When K3ZnMn2F9 [P-3m1, No. 164] is calculated with r2SCAN+U, the m*_DOS (electrons) is 0.52 m_e, the Nc at 300 K is 9.3e+18 per cm³, the energy offset of the next same-spin conduction band is 1.71 eV, the effective hole mass is 22 m_e, the hole DOS mass mdh is 31 m_e and the effective DOS Nv (T = 300 K) is 4.3e+21 per cm³.
We ran r²SCAN on YTaIr2Sb2 [Pmn21, No. 31] and found that its m*_DOS (electrons) is 1.2 m_e, its Nc at 300 K is 3.5e+19 per cm³, its ΔE to next CB is 0.00 eV, its effective hole mass is 0.68 m_e, its hole DOS mass mdh is 1.7 m_e and its effective DOS Nv (T = 300 K) is 5.4e+19 per cm³.
We ran r2SCAN+rVV10 on Cs3Sc2PuS6 [C2/m, No. 12] and found that its m*_DOS (electrons) is 3.1 m_e, its Nc at 300 K is 1.4e+20 per cm³, its energy offset of the next same-spin conduction band is 0.00 eV, its hole DOS mass mdh is 20 m_e, its effective DOS Nv (T = 300 K) is 2.2e+21 per cm³ and its energy separation to the next valence band of the same spin is 0.14 eV.
We ran r²SCAN on KSr2F6 [Immm, No. 71] and found that its m*_DOS (electrons) is 4.5 m_e, its Nc at 300 K is 2.4e+20 per cm³, its effective hole mass is 3.9 m_e, its hole DOS mass mdh is 8.3 m_e, its effective DOS Nv (T = 300 K) is 6e+20 per cm³ and its energy separation to the next valence band of the same spin is 0.01 eV.
We ran r²SCAN on thortveitite-type Cd2As2O7 [C2/m] and found that its m*_DOS (electrons) is 0.31 m_e, its Nc at 300 K is 4.3e+18 per cm³, its ΔE to next CB is 4.33 eV, its effective hole mass is 1.7 m_e, its hole DOS mass mdh is 2.8 m_e and its effective DOS Nv (T = 300 K) is 1.2e+20 per cm³.
We ran r2SCAN+rVV10 on C18H4F10N2O [P1, No. 1] and found that its m*_DOS (electrons) is 5.1 m_e, its Nc at 300 K is 2.9e+20 per cm³, its ΔE to next CB is 1.20 eV, its effective hole mass is 18 m_e, its hole DOS mass mdh is 15 m_e and its effective DOS Nv (T = 300 K) is 1.4e+21 per cm³.
When La2ZrTe5 [Pnma] is calculated with r2SCAN+rVV10, the m*_DOS (electrons) is 0.86 m_e, the Nc at 300 K is 2e+19 per cm³, the ΔE to next CB is 0.13 eV, the effective hole mass is 0.41 m_e, the hole DOS mass mdh is 0.41 m_e and the effective DOS Nv (T = 300 K) is 6.6e+18 per cm³.
We ran r²SCAN on LiSrP [P63/mmc, No. 194] and found that its m*_DOS (electrons) is 1.4 m_e, its Nc at 300 K is 4.2e+19 per cm³, its ΔE to next CB is 0.30 eV, its effective hole mass is 0.57 m_e, its hole DOS mass mdh is 0.96 m_e and its effective DOS Nv (T = 300 K) is 2.3e+19 per cm³.
We ran r2SCAN+rVV10 on NaMgPSO3·9H2O [P21, No. 4] and found that its m*_DOS (electrons) is 0.49 m_e, its Nc at 300 K is 8.6e+18 per cm³, its ΔE to next CB is 0.91 eV, its effective hole mass is 7.4 m_e, its hole DOS mass mdh is 8.6 m_e and its effective DOS Nv (T = 300 K) is 6.4e+20 per cm³.
We ran r²SCAN on Rb2K2RhO4 [C2/m, No. 12] and found that its m*_DOS (electrons) is 11 m_e, its Nc at 300 K is 9.8e+20 per cm³, its energy offset of the next same-spin conduction band is 0.01 eV, its effective hole mass is 31 m_e, its hole DOS mass mdh is 13 m_e and its effective DOS Nv (T = 300 K) is 1.2e+21 per cm³.
When CaZn2Ti2O7 [Imm2, No. 44] is calculated with r²SCAN, the m*_DOS (electrons) is 7.8 m_e, the Nc at 300 K is 5.5e+20 per cm³, the ΔE to next CB is 0.44 eV, the effective hole mass is 5.3 m_e, the hole DOS mass mdh is 7.8 m_e and the effective DOS Nv (T = 300 K) is 5.4e+20 per cm³.
When Ca2MnS3 [Pnma, No. 62] is calculated with r²SCAN, the m*_DOS (electrons) is 0.78 m_e, the Nc at 300 K is 1.7e+19 per cm³, the energy offset of the next same-spin conduction band is 0.03 eV, the effective hole mass is 7.4 m_e, the hole DOS mass mdh is 8.6 m_e and the effective DOS Nv (T = 300 K) is 6.3e+20 per cm³.
We ran r²SCAN on Ba6Y2Al4O15 [P2/c] and found that its m*_DOS (electrons) is 0.68 m_e, its Nc at 300 K is 1.4e+19 per cm³, its ΔE to next CB is 0.01 eV, its effective hole mass is 4.7 m_e, its hole DOS mass mdh is 5.4 m_e and its effective DOS Nv (T = 300 K) is 3.2e+20 per cm³.
We ran r²SCAN on BiCrO4F [C2/m, No. 12] and found that its m*_DOS (electrons) is 3.1 m_e, its Nc at 300 K is 1.4e+20 per cm³, its ΔE to next CB is 0.38 eV, its effective hole mass is 2.6 m_e, its hole DOS mass mdh is 4.6 m_e and its effective DOS Nv (T = 300 K) is 2.5e+20 per cm³.
We ran r2SCAN+U on MgCoCr4O8 [I-4m2, No. 119] and found that its m*_DOS (electrons) is 2.5 m_e, its Nc at 300 K is 1e+20 per cm³, its energy offset of the next same-spin conduction band is 0.12 eV, its effective hole mass is 8.4 m_e, its hole DOS mass mdh is 6.5 m_e and its effective DOS Nv (T = 300 K) is 4.2e+20 per cm³.
We ran r²SCAN on LiIrPbH6 [F-43m, No. 216] and found that its m*_DOS (electrons) is 1.0 m_e, its Nc at 300 K is 2.6e+19 per cm³, its ΔE to next CB is 3.24 eV, its effective hole mass is 1.7 m_e, its hole DOS mass mdh is 6.4 m_e and its effective DOS Nv (T = 300 K) is 4e+20 per cm³.